With DFT-r2SCAN, we obtain for KIrPtGeAs (Imm2) a magnetic moment of 0.00 Bohr magnetons per atom.

Calculations on Y3N2F2 (R-3m) with r²SCAN+rVV10 yield a volumetric mass density of 5.63 g/cm3, a formation energy ΔEcp relative to the most competing phases of 15 meV per atom, a cohesive energy of the solid of 6.36 eV atom⁻¹ and a DOS(EF) of 0.14 per eV per atom.

With DFT-HSE06, we obtain for MgTe2O5 (P42/nbc) a calculated electronic band gap of 4.60 eV.

Calculations on elpasolite Cs2NaScBr6 (Fm-3m) with r²SCAN+rVV10 yield a volumetric mass density of 4.08 g/cm3, a formation energy ΔEcp relative to the most competing phases of -12 meV per atom and a cohesive energy of the solid of 3.61 eV atom⁻¹.

Calculations on FeCoSn2 (P2/m) with DFT-r2SCAN yield a heat of formation of 0.07 eV atom⁻¹.

Calculations on FeReO5 (P4/n) with r²SCAN+U yield a mean atomic volume of 13.2 Å3/atom.

With r²SCAN+U, we obtain for the (10-10) CuBe2AlO4 surface (P-3m1) a surface formation energy of 1.38 J m⁻².

With r²SCAN+U+rVV10, we obtain for Mn3H13P7O17 (P1) a calculated electronic band gap of 4.48 eV.

Calculations on AlCrO3 (R-3) with DFT-HSE06 yield a magnetic moment of 0.00 Bohr magnetons per atom.

Calculations on Bi6Zn2Te4Se2S5 (P-3m1) with DFT-HSE06 yield a calculated smallest direct gap of 1.03 eV and a calculated electronic band gap Eg with SOC included of 0.20 eV.

With DFT-r2SCAN, we obtain for LaCuAl3 (P4/nmm) a calculated electronic band gap of 0.00 eV.

Calculations on TaSbO4 (Pna21) with DFT-r2SCAN yield a bulk modulus K of 81 GPa.